DFT results

According to DFT-HSE06, Ag2VO2(PO4) in C2/m has a formation energy of -1.72 eV/atom.
According to DFT-r2SCAN, low-temperature phase manganese bismuth in No. 194 has a maximum atomic magnetic moment μ_max of 4.13 Bohr magnetons, a μ_0M of 0.95 T, a magnitude of the spin polarisation P at the Fermi energy of 24 % and an energy of the lowest non-ferromagnetic order relative to the ferromagnetic state of 98 meV per magnetic atom. Measurements on it find an ordered moment of 3.95 μB (NiAs type, for Mn, neutron diffraction) and a saturation magnetisation of 0.78 T (anisotropic permanent magnet sample).
At the DFT-r2SCAN level, Pa2N3F in No. 132 shows a density ρ of 10.64 g/cc, a formation energy ΔE_cp relative to the most competing phases of 41 meV per atom and a cohesive energy of 7.10 eV/atom.
At the HSE06+D3 level, InGaSeS2 in No. 164 shows a magnetization M of 0.00 μ_B/atom.
At the DFT-r2SCAN level, FeTi2N3 in No. 11 shows an average volume per atom of 9.5 Å3/atom.
According to the study of adsorption in HSE06 (starting from r2SCAN's structures), a (11-20) slab of ZnBeTe2 in No. 160 (slab: large) has an adsorption energy E_ads of NH3 calculated with the HSE06 hybrid functional of -1.47 eV.
At the DFT-HSE06 level, Cu3AuTe2 in No. 214 shows a computed energy band gap of 0.10 eV.
At the DFT-r2SCAN level, the (001) surface of Mg2Ru3Al2 in I4/mmm shows a workfunction of 3.08 eV.
According to DFT-r2SCAN, Sr2RhTaO6 in P21/c has an average volume per atom of 12.5 Å3/atom.
At the DFT-HSE06 level, Nb3VO10 in P21/c shows a computed energy band gap of 3.10 eV.
According to DFT-r2SCAN, a (212) slab of HfNi2Pt in No. 123 (treated as non-magnetic) has a workfunction of 4.31 eV.
According to DFT-r2SCAN, LaY5W4Sb2O24 in No. 3 has an average volume per atom of 13.0 Å3/atom.
At the DFT-HSE06 level, InSnI3 in Pnma shows a computed minimum direct band gap of 2.38 eV and a computed E_g (with SOC) of 2.20 eV.
At the DFT-r2SCAN level, a (010) slab of EuZn7V16O48 in No. 12 shows a surface energy of 0.89 J/m².
At the r2SCAN+rVV10 level, NaCuReCl6 in No. 4 shows an average volume per atom of 23.1 Å3/atom.
According to rev-vdW-DF2, Ta6NbPdSe in No. 129 has a formation energy ΔE_cp relative to the most competing phases of 37 meV per atom and a density of states at the Fermi level of 0.83 per eV per atom.